Computed values

We ran r²SCAN+SOC on orthorhombic CuPt₂B [No. 74] and found that its density of states within about 0.4 eV of the Fermi level is 0.341 states/eV per atom.